Simulation summary

monoclinic EuKP$_4$O$_{12}$ [#4] by r2SCAN => field gradient Vzz (K) 2.39 ×10²¹ V/m², field gradient's asymmetry (K) 0.70, quadrupole coupling size (K) 3.48 MHz, highest NQR line (K) 1.88 MHz
Ba7Ta2Nb4O21 [R-3m] by r2SCAN => net magnetic moment 0.02 μB per atom
monoclinic Ta$_2$FeS$_6$ [#12] by HSE06 => calculated least direct gap 0.61 eV
Ni8B2As [C2/m] by r2SCAN => states at the Fermi level per eV per atom of its element (Ni 3d) 0.67, states at the Fermi level per eV per atom of its element (B 2p) 0.22, states at the Fermi level per eV per atom of its element (As 4s) 0.061, states at the Fermi level per eV per atom of its element (As 4p) 0.29
orthorhombic ScCuOS [#17] by r2SCAN => mean electron effective mass 1.00 electron masses
monoclinic LiKSiP$_2$ [#12] by r2SCAN => electron mass (along b) 0.12 m_e, electron mass (at 8° from the normal to the ab plane) 1.4 m_e, electron mass (at 8° from a) 5.7 m_e
tetragonal AlIn$_4$AgSe$_8$ [#111] by r²SCAN+rVV10 => nearest neighbours (Al–Se) 2.41 Å, nearest neighbours (In–Se) 2.56 Å, nearest neighbours (Ag–Se) 2.63 Å
monoclinic Bi$_2$In$_2$Au$_7$Ag [#12] by r2SCAN => quadrupole coupling size (Bi) 203 MHz, highest NQR line (Bi) 33.5 MHz